Crystal	Symmetry	Method	Remark	Result
Cd3GeO	No. 221	MACE-MPA-0 (machine-learned potential)	-	incompressibility 93 GPa
V2Se3SH2	No. 8	LDA	doubtful: it includes the strain energy of another functional's geometry	formation energy from the elements -0.75 eV atom⁻¹
LiAsO2	P21/m	HSE06+BSE	-	binding energy E_bind of the lowest momentum-direct exciton 0.860 eV; optical gap (lowest bright exciton) 3.267 eV; real part of the complex refractive index at 589 nm with excitonic effects 2.126
CaAg	No. 221	rSCAN	-	density of electronic states g(E) within roughly 0.2 eV on either side of the Fermi level 0.745 states/eV per atom; mean magnitude of the group velocity on the Fermi surface 6.389 10⁵ m/s